one-shot HSE06 on r2SCAN+rVV10 orbitals and geometries predicts that a freestanding (011)-oriented HfO2 thin film 6 cation layers thick, cut from the ferroelectric orthorhombic Pca2_1 phase (polarization along c, 1 OH⁻ adsorbed on the positive surface and 1 H⁺ on the negative surface per 37 Å² cell) (remark: not checked against measurements; the bare film is only metastable) has an E(products) − E(reactants) per pair of charges put on the faces when the bare slab takes up H2O of -3.084 eV.
r2SCAN+rVV10 predicts that the band of the C-H stretch of CH bonded to two O (one mode per cell) at the reacting site after the step O-HfCl3* + HCOOH → O-HfCl2(O2CH)* + HCl (earlier: HfCl4 binds at O-H and loses Cl as HCl) on α-cristobalite SiO2(101) with a single-silanol density of 4.9 nm⁻² (1.6 nm² supercell) (remark: such values missed their lab check in r2SCAN+rVV10; the product may have lower forms) has a band position (harmonic approximation) of 3067 cm^-1, an anharmonic frequency (Morse estimate) of 2938 cm^-1 and a harmonic freq. (deuterated, H → D) of 2275 cm^-1.
HSE06-D3(BJ)//r2SCAN+rVV10 with a CCSD(T) cluster correction predicts that the reaction CH3(g) + H* → CH4(g) (abstraction by a radical) at a surface Si atom on H/Si(111) (surface cell area 1.15 nm²) (remark: r2SCAN+rVV10 missed its lab check on barriers) has a ΔE‡ (from the adsorbed state) of 0.16 eV, a transition state energy with respect to the isolated reactants of 0.06 eV, a ΔE‡_rev (adsorbed products) of 1.40 eV and a max(Ej − Ei) over all states i and later states j of the reaction path, including the desorbed state of 0.16 eV.
r2SCAN + T-matrix and Boltzmann transport predicts that a Zr atom occupying an Al lattice site in AlSb (aluminum antimonide) (F-43m, no. 216) (charge state +1, free-carrier scattering neglected, defect concentration 1 × 10²⁰ cm⁻³) (remark: this method missed its lab check on dopants that give free carriers) has an average phonon-defect relaxation rate 1/τ at 0.5 THz, mass mismatch only of 0.020 ns⁻¹, an average phonon-defect relaxation rate 1/τ at 1 THz, mass mismatch only of 0.49 ns⁻¹, an average phonon-defect relaxation rate 1/τ at 1.5 THz, mass mismatch only of 8.6 ns⁻¹, an average phonon-defect relaxation rate 1/τ at 2 THz, mass mismatch only of 22 ns⁻¹ and an average phonon-defect relaxation rate 1/τ at 3 THz, mass mismatch only of 11 ns⁻¹.
r2SCAN with semicore states predicts that an O atom (bonded to 1 Ga and 2 Zn at 1.82 to 1.91 Å) in amorphous gallium-zinc oxide (5:1 Ga:Zn) (non-defective cell, melt-quench realization 5) (remark: such values missed their lab check; a learned potential made the glass) has a ¹⁷O quadrupole coupling C_Q (eQV_zz/h) of 5.01 MHz.
DD-r2SCAN gives a N atom occupying an O lattice site in monoclinic zirconia (3-coordinate O site, mean O–Zr bond length 2.09 Å, spin-only moments 1 μB (charge +4) and 0 μB (charge +3), charge +4 in a higher-lying local minimum) (remark: it has rearranged away from the named sites; one charge is never the lowest (negative U); the spin is unsure; such values missed their lab check) a vertical emission energy for radiative electron capture at charge state +4 of 2.84 eV and a vertical photoionization energy for electron emission from charge state +3 of 5.57 eV.
r2SCAN on HSE06 geometries predicts that a defect pair of a La atom occupying an Al lattice site and interstitial O in alpha-alumina (charge +1, spin 1/2, about C1 symmetry, nucleus: Al with 6 O at 1.77 to 1.96 Å, 1.78 Å from the atom with the most spin) (remark: the isotropic part lacks core polarization) has an isotropic hyperfine parameter a for ²⁷Al of -14.6 MHz and an axial part b of the aluminum-27 hyperfine interaction (A∥ = A_iso + 2b) of 1.28 MHz.
PBE0-D3(BJ)//ωB97X-D3(BJ) predicts that gas-phase ligand exchange between Ti(CH3)Cl3 and Zn(C2H5)2 to form Ti(C2H5)(CH3)Cl2 and Zn(C2H5)Cl (remark: not checked against measurements) has a H(products) − H(reactants) at 298 K of 3.8 kJ mol⁻¹.
harmonic transition-state theory on RPBE//rev-vdW-DF2 gives the reaction Ru(cymene)* → Ru(cyclo[C(C(CH3)2)CHCHC(CH3)CHCH])* + H* on Ru(10-11) (cymene: p-cymene) (remark: an adsorbate's ring lies on the surface, and has nearly left its metal) a 300 °C reverse rate constant per site at unit coverages, log10(k/s⁻¹) of 5.2.
ωB97M-V//ωB97X-D3(BJ) gives the gas-phase abstraction W((CH3)3CN)2(N(CH3)2)2 + H → W(CH3C(CH2)(CH3)N)((CH3)3CN)(N(CH3)2)2 + H2 (remark: this method missed its lab check on activation energies) an enthalpy barrier at 298 K with respect to the free reactants on the doublet potential energy surface of 39.6 kJ mol⁻¹.
harmonic transition-state theory on optB88-vdW//rev-vdW-DF2 predicts that the reaction Rh(C2H4)2(Cp)* + O* → Rh(cyclo[CCHCHCHCH])(C2H4)2* + OH* on Rh(211) precovered with 7.9 O per nm² (1.78 nm² surface supercell) (remark: the same calculation in rev-vdW-DF2 missed its lab check on clean surfaces' barriers; the layer rearranges into a higher form than its reference, and a lower one may exist; an adsorbate's ring lies on the surface, and has nearly left its metal; an adsorbed state may be short-lived; may be too fast, as any rise to the separated fragments isn't counted) has a log10 of the forward reaction rate per site in s⁻¹ at unit coverages and 200 °C of -0.8, a log10 of the forward reaction rate per site in s⁻¹ at unit coverages and 300 °C of 1.6 and a log10 of the forward reaction rate per site in s⁻¹ at unit coverages and 400 °C of 3.3.
LDA on r2SCAN+rVV10 geometries predicts that the Mo(110)/w-Al0.67Sc0.33N(0001)/Mo(110) capacitor in short circuit (8 cation planes thick, ordered alloy with zigzag chains of the rarer cation, bcc Mo strained to fit the film, single domain, with 1/3 F added for each outermost cation at its top interface, polarized away from the top interface) (remark: not checked against measurements; an interface reacted) has an out-of-plane E-field in the film (negative if depolarizing) of 1.5 MV/cm.
LAK on r2SCAN geometries gives an O atom (bonded to 1 In and 3 Zn; 2.82 Å from the defect) at an O vacancy holding one H (charge +1; as H on metal; the missing O was bonded to 2 In and 1 Zn; nearest metals Zn at 1.8 Å, In at 2.0 Å, In at 2.3 Å, In at 3.2 Å and Zn at 3.5 Å) in amorphous In-Zn oxide (In:Zn = 1:2) (remark: such values missed their lab check; a learned potential made the glass) a ¹⁷O quadrupole coupling C_Q (eQV_zz/h) of -1.26 MHz.
harmonic transition-state theory on rev-vdW-DF2 gives the reaction SiHCl3* → SiCl3* + H* on Si-terminated MnP-type RhSi(011) (axes b < a < c) precovered with 10.1 F per nm² (1.58 nm² cell) (remark: this method missed its lab check on clean surfaces' barriers; the layer has a lower arrangement that the search missed; the surface itself rearranges; counts from the reactant's rearranged layer; the top may be too high, as its layer is in a higher form than the reactant's; may include a further rebuilding of the surface; any barrier to entering the layer is left out; may be too fast, as any rise to the separated fragments isn't counted) a log10 of the unblocked reaction probability per gas-surface encounter at 300 °C (no blocking by the layer) of -6.7.
HSE06 hybrid DFT predicts that Ta on Ga's site in zinc-blende GaAs (F-43m) (in its lowest form at each charge) has a transition level ε(2+/1+) measured from the VBM of 0.16 eV, a shift per unit pressure of the (+2/+1) defect level measured from the valence band edge, ET − EV of -20 meV/GPa and a d[EC − ε(+2/+1)]/dP of 137 meV/GPa.
HSE06 hybrid DFT gives a defect pair of a F atom occupying an O lattice site and a P atom occupying a Si lattice site in Si2N2O (disilicon dinitride oxide) (Cmc21, no. 36) (charge +1, spin 1/2, about C1 symmetry, nucleus: F with 1 Si at 1.60 Å, part of the defect, 2.86 Å from the atom with the most spin) (remark: in a test radical the isotropic part was over 25% off the all-electron value) a smallest-magnitude principal value of the ¹⁹F hyperfine tensor of 2.20 MHz, a ¹⁹F principal hyperfine coupling constant (intermediate in magnitude) of 2.24 MHz, a ¹⁹F principal hyperfine coupling constant (largest in magnitude) of 5.68 MHz and an AFC^core(¹⁹F) of 0.38 MHz.